{"compound": "CrFeCoAg", "space_group": "F-43m", "method": "PBEsol", "calculated band-gap energy [eV]": 0.00}
{"compound": "ZrSi2O6", "space_group": "C222, no. 21", "method": "PBE0", "calculated band-gap energy [eV]": 7.49}
{"compound": "indium gallium phosphide (In4GaP5)", "space_group": "Imm2, no. 44", "system": "under uniaxial strain of -3.6% in the [001] direction", "method": "PBEsol", "calculated band-gap energy [eV]": 0.66, "expt.": "unstrained Ga0.2In0.8P (alloy, F-43m): band gap 1.54 eV (single crystal, 300 K, direct, absorption)"}
{"compound": "wurtzite MgTe", "space_group": "P63mc", "system": "+2.4% biaxial strain in the (0001) plane", "method": "GW (G0W0 from PBE)", "calculated band-gap energy [eV]": 3.39, "expt.": "unstrained MgTe (β, wurtzite, P63mc): band gap 3.49 eV (direct)"}
{"compound": "ruthenium niobium nitride (RuNbN2)", "space_group": "Pmm2, no. 25", "method": "PBE", "calculated band-gap energy [eV]": 0.00}
{"compound": "ZrTiSe4", "system": "sheet, +0.5% biaxial strain in its plane", "method": "GFN1-xTB (tight binding)", "calculated band-gap energy [eV]": 0.00}
{"compound": "Ga2AlN2Sb", "space_group": "P3m1, no. 156", "method": "PBEsol", "calculated band-gap energy [eV]": 0.00}
{"compound": "tungsten molybdenum telluride (W3MoTe8)", "space_group": "Pm, no. 6", "system": "under uniaxial strain of +0.75% in the [001] direction", "method": "PBE", "calculated band-gap energy [eV]": 0.00}
{"compound": "yttrium iodide (YI)", "space_group": "P-3m1, no. 164", "method": "r2SCAN+D3(BJ)", "calculated band-gap energy [eV]": 0.00}
{"compound": "GaAlPSb", "space_group": "Pmm2, no. 25", "method": "PBEsol", "calculated band-gap energy [eV]": 0.24}
{"compound": "Sr4As2O", "space_group": "I4/mmm, no. 139", "system": "under uniaxial strain of -1.5% in the [110] direction", "method": "revPBE", "calculated band-gap energy [eV]": 1.40}
{"compound": "Pd5NiSi3", "space_group": "Amm2", "method": "LDA", "calculated band-gap energy [eV]": 0.00}
{"compound": "HfPtSi", "space_group": "F-43m", "method": "GW (G0W0 from PBE)", "calculated band-gap energy [eV]": 1.65}
{"compound": "tantalum telluride (Ta2Te5)", "space_group": "I4/mmm, no. 139", "method": "PBE", "calculated band-gap energy [eV]": 0.00}
{"compound": "Au3Ag3Ga2", "space_group": "P-6m2", "method": "PW91", "calculated band-gap energy [eV]": 0.00}
{"compound": "CaTiO3", "space_group": "Pm-3m", "system": "on the lattice of PbTiO3", "method": "PBEsol", "calculated band-gap energy [eV]": 1.76, "expt.": "unstrained CaTiO3 (Pnma): band gap 3.49 eV"}